Task: estimate the GGA-PBEsol result for neutral interstitial N (N_{i}) in Al3CaFe2 in Cmcm, no. 63 (24-atom cell).
Answer: largest displacement of a host atom 0.324 Å

Task: estimate the r2SCAN+D3(BJ) result for neutral interstitial H (H_{i}) in Hf4SSe9Zr in P3m1, no. 156 (45-atom cell).
Answer: largest displacement of a host atom 0.134 Å

Task: estimate the r2SCAN+D3(BJ) result for the neutral Hf self-interstitial (Hf_{i}) in Hf4S5Te3 in Pm, no. 6 (24-atom cell).
Answer: largest displacement of a host atom 0.180 Å

Q: What does r²SCAN give for a neutral N interstitial in CaAg2Ga2 in P4/nmm (30-atom cell)?
A: The largest displacement of a host atom is 0.354 Å.

Q: What does r²SCAN give for neutral interstitial N (N_{i}) in CGeY3 in Cmcm, no. 63 (30-atom cell)?
A: The largest displacement of a host atom is 0.118 Å.

Q: What does r²SCAN give for a neutral B interstitial in NbMo15 in Pm-3m (32-atom cell)?
A: The largest displacement of a host atom is 0.387 Å.

Task: estimate the r²SCAN result for neutral interstitial Cu (Cu_{i}) in MnNa2Se4Sn in P-4, no. 81 (32-atom cell).
Answer: largest displacement of a host atom 1.007 Å

Task: estimate the r²SCAN result for the neutral Au self-interstitial (Au_{i}) in Au3InPd2 in Fddd, no. 70 (36-atom cell).
Answer: largest displacement of a host atom 1.982 Å